First-principles data

At the r2SCAN+rVV10 level, the magnesium thioaluminate/zirconium nitride iodide vdW heterojunction shows a binding energy per unit area of 13.6 meV/Å², a separation between the two sheets of 3.68 Å and an interface dipole potential step of -0.0176 eV. According to r2SCAN meta-GGA, an iridium monosilicide contact on InGaP2 (001) has a γ_int of 1.22 J/m2. According to r2SCAN with HSE06 band edges, Pb on InP(110) (remark: this method failed a lab check: a barrier's change between two contacts on one III–V crystal; this method failed a lab check: a barrier's change between two nitrides or other such compounds on Si or Ge) has an electron injection barrier of 0.541 eV and a hole injection barrier of 0.795 eV. According to r2SCAN with HSE06 band edges, an AlSc electrode on a-HfO2 (remark: a learned potential made the glass; doubtful) has a hole injection barrier of 4.52 eV. According to r2SCAN+rVV10, a tantalum nitride (11-20) (P-6m2)/ScAl3N4 (010) [wurtzite (11-20)] junction has a shortest nearest-neighbour distance across the interface of 1.94 Å and an interfacial dipole energy of 1.46 eV. At the r2SCAN+rVV10 level, a LaMg (100)/scandium monoselenide (100) junction shows a work of separation of 1.55 J/m2, a shortest nearest-neighbour distance across the interface of 2.95 Å and a contact potential difference Φ(LaMg) − Φ(ScSe) of -0.411 eV. According to r2SCAN+rVV10, Pt3Sn (111) on a Sr-ended strontium stannate (010) (orthorhombic perovskite structure) substrate has a separation between the metal and substrate slabs of 2.66 Å. According to r2SCAN+rVV10, an aluminum (100)/platinum diphosphide (100) junction has a shortest nearest-neighbour distance across the interface of 2.35 Å and an interfacial dipole energy of -1.02 eV. According to r2SCAN+rVV10 with HSE06 band edges, osmium (0001)/1L-WSSe (S side down) (remark: this method failed a lab check: a barrier's change between two contacts, against spectra) has an electron injection barrier of 0.568 eV and a hole injection barrier of 1.36 eV. According to r2SCAN+rVV10, a vanadium aluminum carbide (0001)/Zr3GeO8 (101) junction (remark: this method failed a lab check: work of separation) has a work of separation of 2.62 J/m2. At the HSE06 with spin-orbit coupling where it matters, averaged at 300 K, over all directions level, CdP2Sn chalcopyrite shows a ⟨m_h*⟩ (HSE06) of 0.44 m_e. According to r2SCAN+rVV10 with HSE06 band edges, a platinum (111) contact to indium oxyfluoride (011) (remark: this method failed a lab check: a barrier's change between two metals on one substrate) has an electron injection barrier of 0.700 eV and a hole injection barrier of 2.44 eV. At the r2SCAN meta-GGA level, C4MnY2 (space group Ibam, orthorhombic) (remark: the crystal is unstable) shows an energy liberated by reaction with solid Al of 0.87 eV per Al atom. According to r2SCAN+rVV10, a gold (111)/CaMg2Sb2 (0001) junction has a shortest nearest-neighbour distance across the interface of 2.59 Å and an interfacial dipole energy of 1.56 eV. At the r2SCAN+rVV10 level, P63/mmc Ti2AlC(0001) on P4/nmm LaSF(001) (remark: this method failed a lab check: work of separation) shows a work of separation of 2.43 J/m2. According to HSE06 + SOC, the Cd0.75Zn0.25S/gallium arsenide interface, (110) orientation, at the in-plane lattice constant of Ge (remark: this method failed a lab check: barrier for electrons) has a barrier height for electrons going from Cd0.75Zn0.25S to GaAs of 0.425 eV. At the r2SCAN+rVV10 level, a hexagonal carbon (0001)/potassium sulfide (111) junction (remark: this method failed a lab check: work of separation) shows a work of separation of 0.239 J/m2. According to r2SCAN+rVV10, a terbium (10-10)/gallium (001) junction has a work of separation of 2.54 J/m2, a shortest nearest-neighbour distance across the interface of 2.83 Å and a contact potential difference Φ(Tb) − Φ(Ga) of -0.801 eV. At the r2SCAN+rVV10 with HSE06 band edges level, barium stannate (110) with an aluminum arsenide (110) overlayer shows a barrier height for holes going from AlAs to BaSnO3 of 2.94 eV and a barrier height for electrons going from BaSnO3 to AlAs of 2.33 eV. At the r2SCAN+rVV10 level, ruthenium aluminide (110)/1L-ZrS2 (remark: the sheet didn't stay whole) shows a work per unit area to rigidly separate the interface of 2.16 J/m2, a sheet-to-surface distance of 2.05 Å, a contact work function of 4.84 eV and a sheet-induced vacuum level shift of 0.327 eV. According to r2SCAN+rVV10 with HSE06 band edges, calcium selenide (100) with a platinum disulfide (0001) overlayer has a barrier height for holes going from PtS2 to CaSe of -0.460 eV and a barrier height for electrons going from CaSe to PtS2 of -2.11 eV. According to r2SCAN+rVV10, Im-3m Ta(100) on Fm-3m CaTe(100) has a shortest nearest-neighbour distance across the interface of 3.06 Å and an interfacial dipole energy of 1.56 eV. According to r2SCAN+rVV10, a SmSI (0001)/rhombohedral alumina (01-12) junction, coincidence cell 2 has a work of separation of 0.257 J/m2, a shortest nearest-neighbour distance across the interface of 3.19 Å and an interfacial dipole energy of -0.126 eV. At the r2SCAN+rVV10 with HSE06 band edges level, a Ti2AlC (0001) contact to neodymium oxybromide (001) (remark: this method failed a lab check: a barrier's change between two metals on one substrate; 4f levels left out) shows an electron injection barrier of 1.37 eV and a hole injection barrier of 4.12 eV.